Computed values

| Compound | Symmetry | System | Functional | Remark | Result |
|---|---|---|---|---|---|
| amorphous gallium-zinc oxide (5:1 Ga:Zn) | - | O atom (bonded to 2 Ga and 1 Zn; to 3 Ga and 1 Zn without the defect; 1.41 Å from the defect) at interstitial H (charge +1; as a hydroxyl; nearest metals Ga at 2.3 Å, Ga at 2.4 Å, Zn at 2.4 Å, Ga at 2.7 Å and Ga at 2.8 Å) | r2SCAN | such values missed their lab check; a learned potential made the glass | C_Q (e²qQ/h) of ¹⁷O 2.39 MHz; quadrupolar asymmetry 0.76 |
| amorphous In-Ga-Zn-O (In:Ga:Zn = 2:1:2) | - | In atom (bonded to 5 O; to 6 O without the defect; 2.37 Å from the defect) at an O vacancy (charge +2; the missing O was bonded to 2 In, 1 Ga and 1 Zn; nearest metals Zn at 1.9 Å, Ga at 2.0 Å, In at 2.4 Å, In at 2.6 Å and Ga at 3.3 Å) | r2SCAN | not checked against measurements; a learned potential made the glass; without the cell's charged background, about 0.2 eV higher per unit of positive charge; with the core hole its sign may differ | ΔE_B(In 1s, initial state) with respect to the pristine-film In average 0.32 eV; In 1s binding energy shift in the initial-state approximation, relative to the same atom without the defect 0.34 eV |
| Pd | Fm-3m | in shear on (111) along [1-10], other stresses relaxed | r2SCAN | a lower, probably false magnetic state was set aside | strain along the plane normal under 14% shear 0.5 %; strain along the plane normal under 15.8% shear 0.6 %; strain along the plane normal under 16.6% shear 0.6 %; strain along the plane normal under 17.5% shear 0.6 %; strain along the plane normal under 19.2% shear 0.6 %; strain along the plane normal under 21% shear 0.7 % |
| bare Cu(111) | - | ordered monolayer of C6H6O (R-OH → RO* + ½ H2, R = phenyl), 3.64 molecules per nm², 1 per cell | BEEF-vdW on rev-vdW-DF2 geometries | this kind of calculation missed its lab check; such changes were mostly too negative | coating-induced work function change -0.38 eV |
| cleavage of fluorine from surface-bound CC(O)CC(CF3)O, with CC(O)CC(CF2)O and F both staying adsorbed, on θ-CuAl2(001) terminated by aluminum | - | - | harmonic transition-state theory on optB88-vdW//rev-vdW-DF2 | the same calculation in rev-vdW-DF2 missed its lab check on barriers; the surface itself rearranges | log10 k_f(200 °C) in s⁻¹ 10.5; log10 k_f(300 °C) in s⁻¹ 10.8; log10 k_f(400 °C) in s⁻¹ 11.0; 300 °C reverse rate constant per site at unit coverages, log10(k/s⁻¹) -4.2 |
| amorphous InGaZnO4 | - | In atom (neighbours O at 2.02, 2.10, 2.11 and 2.12 Å; nearest metal Ga at 3.15 Å; 2.68 Å from the defect) at interstitial H (charge 0; as H on metal; nearest metals Zn at 1.7 Å, In at 2.1 Å, In at 2.7 Å, In at 3.1 Å and Ga at 3.3 Å) | r2SCAN | a learned potential made the glass; the structure isn't a minimum in HSE06; this method's Ga and In couplings were 30 to 70% too small in two measured radicals; the isotropic part lacks core polarization; this form is never the stable one in HSE06 | isotropic part of the ¹¹⁵In hyperfine tensor -82.4 MHz; principal hyperfine parameter A_ii of ¹¹⁵In (smallest in magnitude) -80.0 MHz; intermediate-magnitude principal value of the ¹¹⁵In hyperfine tensor -81.2 MHz; largest-magnitude principal value of the ¹¹⁵In hyperfine tensor -85.8 MHz |
| uncoated Cu2O(111) substrate | - | ordered monolayer of the phosphonic acid C11H26NO3P (R-PO(OH)2 → RPO3H* + H*, R = 11-aminoundecyl, H* on a surface anion) | BEEF-vdW on rev-vdW-DF2 geometries | not checked against measurements; a non-stoichiometric surface may be more stable; a small difference, which magnifies errors; at one density or more, not every molecule is bonded to the surface; at one density or more, protons moved, so the layer isn't quite the equation's product; at one density or more, includes a rearrangement of the surface | ΔE_rxn per additional molecule for a coverage change from 3.23 to 4.84 nm⁻² (exothermic if negative) -1.0 eV |
| anatase TiO2:Hf (6 Hf_Ti per 8 f.u.) | - | one quasi-random cell, stress-free | LDA | the same calculation in r2SCAN+rVV10 missed its lab check; these methods wrongly put other TiO2 phases below rutile | total energy with respect to the rutile phase -27.3 meV per formula unit |
| AlH2(acac)* → AlH2* + acac* on IrAl(110) (Al/Ir termination) | - | acac: acetylacetonate | rev-vdW-DF2 | this method puts whole depositions too far uphill; a bond is so stretched that an adsorbate may be little more than its pieces | ΔE of reaction with adsorbates at infinite separation 1.39 eV |
| Ruddlesden-Popper phase Ba4Hf3O10 | - | stress-free, space group I4/mmm, the ideal Ruddlesden-Popper cell's axes a ≤ b | PBEsol on r2SCAN+rVV10 geometries | not checked against measurements | average Born effective charge of O along the a axis -2.80 e; mean Born charge of oxygen in the b direction -2.80 e; mean Z*_cc(O) -2.80 e |
| originally bare NiO(100) in which 2.9 O per nm² were replaced by 2 Cl apiece | - | 1.38 nm² cell | r2SCAN+rVV10 | a rebuilt layer, which a real surface needn't reach; from a provisional projection | avg. ICOHP (Ni–O back bonds, intact), before modification, surface Ni binding 1 added Cl -1.75 eV; mean ICOHP of the intact Ni–O back bonds after modification, for surface Ni bonded to 1 added Cl -1.80 eV |
| thermal ALD of Rh on Rh(111) from Rh(acac)3, then AlH3(N(CH3)3) | - | doses: 10 Pa for 2 s then 100 Pa for 10 s, with 5 s purges, acac: acetylacetonate | a mean-field microkinetic model on r2SCAN+rVV10//rev-vdW-DF2 (worse than guessing on published processes) | this model missed its lab check; the model has no sink for the precursor's carbon, so any that stays limits growth; the slab's lower magnetic state isn't used; no growth of Rh, with solid C favoured; that may be false, as this functional puts deposition too far uphill; not yet steady | net Rh GPC at 100 °C 0.00 atoms/nm² |
| intermediate of the gas-phase ligand exchange Ni(tmeda)Cl2 + AlH3 → NiH(tmeda)Cl + AlH2Cl | - | triplet, with both the old and the new bonds; tmeda: tetramethylethylenediamine | ωB97M-V//ωB97X-D3(BJ) | not checked against measurements | enthalpy change from the free reactants at 298 K -135.3 kJ/mol |
| La in place of Hf at the 180° domain wall on (100) in polar orthorhombic (Pca21) Hf0.5Zr0.5O2 | - | with the tetragonal pattern reversed and the polar layers in register, cations ordered in planes that alternate along c, charge -1, defect at (0, 0, 0) of the non-polar parent's cell, one defect per 51 Å² of wall, wall moving with oxygen crossing the cation plane | r2SCAN+rVV10 | not checked against measurements; the wall slides freely from some places; uncorrected for its images' field, which can attract the wall | ΔE_barrier for the DW to pass the defect, overall, easier direction 0.493 eV; highest overall energy barrier for domain-wall motion past the defect in the harder direction 0.561 eV |
| adlayer of TaCp on Si-terminated TaSi2(10-12) | - | 1.53 nm² cell | r2SCAN+rVV10//rev-vdW-DF2 | not checked against measurements; the surface itself rearranges; a forced packing, past saturation | adsorbate formation energy averaged over the layer, 5.2 nm⁻², with chemical potentials set by Ta(s), CH4(g) and H2(g) 6.30 eV |
| dissociation of adsorbed CHCHCHC into CCHCHC* and H* on Si-terminated NbSi2(10-12) | - | - | r2SCAN+rVV10//rev-vdW-DF2 | the same calculation in rev-vdW-DF2 missed its lab check | activation energy from the adsorbed reactant 0.95 eV |
| a single Cu adatom on one layer of pseudomorphic Rh on Ir(111) | - | - | r2SCAN+rVV10 | the program warned about an electronic state; the added element's arrangement is assumed | adatom–Rh bond length (shortest) at the most stable site 2.48 Å; h_ad at the global-minimum site (zero at the clean surface's outermost atom) 1.90 Å; q_Bader at the most stable adsorption site 0.17 e; adatom local spin magnetic moment, magnitude, by Hirshfeld analysis at the energetically most favorable site 0.00 μB; ΔE(hcp − fcc) 0.028 eV |
| dissociation of Ni(cyclo[CCHCHCHCH])* into Ni* and cyclo[CCHCHCHCH]* on the Al/Ni-terminated NiAl(110) surface | - | - | r2SCAN+rVV10//rev-vdW-DF2 | the same calculation in rev-vdW-DF2 missed its lab check; no saddle was found on the path | maximum energy along the proposed reaction path, relative to the adsorbed reactant 1.02 eV |
| gas-phase dissociative electron attachment e⁻ + CH2(SiMe3)2 → (CH3)2SiCH2Si(CH3)3 + CH3⁻ | - | parent molecule: bis(trimethylsilyl)methane | CCSD(T)//ωB97X-D3(BJ) | not checked against measurements | thermochemical threshold at 0 K 3.87 eV |
| amorphous Ta2O5 with 4.7 OH per 100 Å² of surface | - | reaction [C2H3O2]H* + HfCl4 → [C2H3O2]HfCl3* + HCl at a full inhibitor layer of acetic acid (bound by AcOH + OH* → C2H3O2* + H2O; 3.9 per nm²), 1.27 nm² cell, gas at 10 Pa | transition-state theory on optB88-vdW//r2SCAN+rVV10 | not checked against measurements; an unconfirmed saddle; one patch of a glass that a learned potential made; the slab has a lower form; with estimated vibrations | log10 of the net rate per site in s⁻¹ at 150 °C, ignoring competing reactions -2.6; log10 of the net rate per site in s⁻¹ at 250 °C, ignoring competing reactions 0.4; log10 of the net rate per site in s⁻¹ at 350 °C, ignoring competing reactions 2.4 |
| α-cristobalite SiO2(101) with 4.9 single silanols per nm² | - | recoil ejection of H from the surface, kick along the outward normal to the H atom, which has 1 H-O bond to the surface and is outermost, 1.63 nm² cell at 0 K | HSE06 on r2SCAN geometries | not checked against measurements | energy required to fully detach neutral H without re-optimisation of any atomic positions 5.60 eV |
| gas-phase reaction AlF3 + H2O → AlF2(OH) + HF | - | - | ωB97M-V//PBE0-D3(BJ) | not checked against measurements | reaction enthalpy ΔH_r at T = 298 K 37.8 kJ/mol; ΔG_rxn at 298 K and 1 bar 36 kJ/mol; ΔG_rxn at 500 K and 1 bar 34 kJ/mol; ΔG_rxn at 700 K and 1 bar 32 kJ/mol |
| Al2Pt | Fm-3m, cubic | Pt_Al–V_Al defect complex | RPBE + transition-state theory with r2SCAN vibrations | the same calculation in r2SCAN missed its lab check on diffusion in compounds; its lowest form is 2 × Al vacancy plus Pt interstitial; a lower path may exist | log10 of the defect diffusion coefficient in cm²/s at 300 °C -14.2 |
| WZ Al0.67Sc0.33N(0001) between B-terminated ZrB2(0001) plates with no voltage across them | - | 8 cation planes thick, ordered alloy with zigzag chains of the rarer cation, AlB2-type ZrB2 strained to fit the film, abrupt single-domain model, at the interface that the polarization points toward | r2SCAN+rVV10 | not checked against measurements | interlayer spacing between the last cation layer of the film and the first electrode layer 2.32 Å; electrode rumpling (first atomic layer) 0.06 Å; net Bader charge on the half of the electrode adjacent to the interface -5.18 e/nm²; avg. Bader charge, outermost film N -2.21 e; maximum height of the film's N atoms above its outermost cation plane -0.54 Å |